We ran DFT-PBEsol on GdSnAl3 in I4mm, No. 107 (on the lattice of GdGaAl3) and found that its lowest optical phonon at the zone centre (negative if imaginary) is 77.79 cm⁻¹. We ran PET-OMat-S (machine-learned potential) on NbO in Pm-3m and found that its lowest optical phonon at the zone centre (negative if imaginary) is 134.5 cm⁻¹. We ran PET-OMAD-S+D3(BJ) (machine-learned potential) on LiTiRhSi in F-43m and found that its lowest optical phonon at the zone centre (negative if imaginary) is 246.1 cm⁻¹. When MgIn2SiO6 in R-3, No. 148 is calculated with DFT-PBEsol, the lowest optical phonon at the zone centre (negative if imaginary) is 101.8 cm⁻¹, the mean electronic relative permittivity is 4.406, the long-wavelength refractive index (mean over directions) is 2.099 and the birefringence (extraordinary less ordinary index) is -0.060.